Calculated properties

Q: What does r²SCAN give for rhombohedral Zr2BeBN (No. 160)?
A: The shear modulus is 176 GPa and the Young's modulus is 414 GPa.

Task: estimate the r2SCAN+U result for hexagonal Rb4Cu6O5 (No. 190).
Answer: shear modulus 10 GPa and Young's modulus 27 GPa

Task: estimate the r²SCAN result for trigonal Sc6C2O2N (No. 164).
Answer: bulk modulus 137 GPa

Q: What does r2SCAN+rVV10 give for trigonal Hg2W3MoSe6S2 (No. 164) (temperature: 300)?
A: The lattice thermal conductivity in its best direction at 300 K by the Boltzmann equation in r2SCAN is 11.36 W/(m K), the mean lattice thermal conductivity with one isotope of each element at 300 K by the Boltzmann equation in r2SCAN is 8.13 W/(m K), the share of the heat-carrying phonons' scattering that is by four-phonon collisions at 300 K by the Boltzmann equation in r2SCAN is 13.0 % and the free path beyond which half of the heat is carried at 300 K by the Boltzmann equation in r2SCAN is 51.7 nm.

Q: What does HSE06 give for monazite-type CaSO4 (P21/c)?
A: The calculated least direct gap is 8.48 eV.

Q: What does HSE06 with spin-orbit coupling give for Sb2As2Te5S (R3m)?
A: The band gap with spin-orbit coupling in HSE06 is 0.14 eV, the spin splitting at the valence edge in HSE06 is 124 meV, the linear coefficient of the valence edge's spin splitting in HSE06 is 2.82 eV Å, the share of Rashba's pattern in the valence edge's spins in HSE06 is 100 %, the share of the valence edge's spins on one axis in HSE06 is 50 % and the overall share of the valence edge's spins on one axis in HSE06 is 50 %.

Q: What does r²SCAN give for L12 Cu3Au (No. 221)?
A: The width of the hyperbolic range of photon energy is 0.00 eV, the chroma C* is 10, the lightness L* is 84, the redness a* is 0.00, the yellowness b* is 10 and the least plasma energy over polarisations is 7.59 eV.

Task: estimate the an independent-particle absorption spectrum (r2SCAN, shifted to HSE06's gap) result for CuHgTeBr (Pmma).
Answer: calculated height of the onset of absorption above the band gap 0.27 eV, birefringence at 589 nm 0.664 and refractive index at 589 nm 2.98

Q: What does HSE06 give for trigonal MgBe2Ta6O11 (No. 164)?
A: The calculated least direct gap is 1.56 eV.

Task: estimate the DD-RSH-CAM with spin-orbit coupling result for orthorhombic BaNiP2 (No. 51).
Answer: calculated excess of the least direct gap over the band gap by DD-RSH-CAM 0.96 eV

Task: estimate the r2SCAN+rVV10 result for Rb2In2TeS3 (C2/c).
Answer: calculated band gap 2.16 eV

Task: estimate the r2SCAN+rVV10 result for monoclinic RuSi2Se2 (No. 14).
Answer: calculated band gap 0.86 eV